First-principles data

With VASP (LAK), we obtain for InAs on AlGa₃Sb₄ (ε = +0.25%) with cation-first stacking (remark: positive if it keeps its carrier in the second material) a VB offset of 0.510 eV and an offset between the conduction band minima of -0.769 eV.

With HSE06+D3, we obtain for sodium hexachloropalladate(IV) (P2₁/c, monoclinic) a net spin moment of 0.00 Bohr magnetons per atom.

Calculations on ordered CsSe₀.₅S₀.₅ (Imm2, orthorhombic) with hybrid DFT (HSE06) yield a calculated band gap of 2.48 eV.

Calculations on antimony oxychloride (P2₁/c, monoclinic) with r²SCAN+rVV10 yield a hole self-trapping energy of 0.46 eV and a STH level depth of 1.31 eV.

Calculations on CuI with 10^17 sodium dopant atoms per cubic centimetre, synthesized at 250 °C with the anion share set to 0.74 with HSE (33% exact exchange) defect energies in mass action yield a log₁₀(p/cm⁻³) of 19.92, a log₁₀ of the solute saturation concentration in cm⁻³ of 13.18 and a supersaturation of the dopant of 0.396 eV.

Calculations on ScNi₃Os₃P₄ (P6̄, hexagonal) with DFT (PBEsol) yield a net spin moment of 0.00 Bohr magnetons per atom.

With r²SCAN+rVV10, we obtain for zinc orthoarsenite (Pbam, orthorhombic) a calculated band gap of 3.81 eV.

With r²SCAN+rVV10, we obtain for CsZr₂Ga₂Te₂ (I4/mmm, tetragonal) a cell volume per atom of 26.0 A^3/atom.

With DFT (r2SCAN), we obtain for KNaHg2F6 (Pmc21) a volumetric mass density of 5.99 g/cm³ and a cohesive energy of 2.95 eV/atom.

With DFT (r2SCAN), we obtain for a LaMgPt(112̄0) slab (P6̄2m, hexagonal) a surface formation energy of 0.92 J/m2.

Calculations on ScMg₂ (P4/nmm, tetragonal) with DFT (r2SCAN) yield a volumetric mass density of 2.23 g/cm³, an energy relative to the most stable decomposition products of 7 meV/atom, a cohesive energy of 2.51 eV/atom and an electronic density of states at the Fermi level N(EF) of 0.55 per eV per atom.

With PET-MAD, on structures that it relaxed and DFT didn't, we obtain for a Th₂RuPdSb₄(101) slab (P4̄m2, tetragonal) (remark: on the second side of (101), nearest to Ru and Sb) a MLIP activation barrier Ea for N₂ dissociation from the gas phase at MLIP-optimized geometries of 0.46 eV, a MLIP activation barrier Ea for dissociation of adsorbed N₂ at MLIP-optimized geometries of 1.28 eV, a MLIP transition-state energy for N₂ dissociation on MLIP-relaxed structures of 0.46 eV and a co-adsorption energy of neighbouring N₂ fragments from a machine-learning interatomic potential at its own optimised geometries of -0.30 eV.